LiTiNO (No. 187) / DFT-r2SCAN (remark: doubtful) / average electron effective mass: 0.70 m_e
In<sub>3</sub>Ga<sub>3</sub>Se<sub>2</sub>STe<sub>3</sub> (No. 1) / DFT-r2SCAN / average electron effective mass: 0.23 m_e
CaMg<sub>2</sub>P<sub>2</sub>O<sub>8</sub> (No. 147) / DFT-r2SCAN / average electron effective mass: 0.51 m_e
Ag<sub>2</sub>TaAsO<sub>6</sub> (No. 2) / DFT-PBEsol / average electron effective mass: 0.58 m_e